Calculated properties

Formula  Symmetry  Theory  Result
Hf2MgN4Sc  No. 74  DFT (r2SCAN)  nearest neighbours (Hf–N) 2.22 Å; nearest neighbours (Sc–N) 2.26 Å; nearest neighbours (Mg–N) 2.27 Å
Ba3Ga2Te6  No. 15  r2SCAN+rVV10  nearest neighbours (Ga–Te) 2.59 Å; nearest neighbours (Ba–Te) 3.45 Å
InIrMgPd  No. 216  DFT (r2SCAN)  nearest neighbours (Ir–In) 2.76 Å; nearest neighbours (Mg–Pd) 2.76 Å
BiBr6CuRb  No. 1  r2SCAN+U+rVV10  nearest neighbours (Cu–Br) 2.43 Å; nearest neighbours (Bi–Br) 2.74 Å; nearest neighbours (Rb–Br) 3.36 Å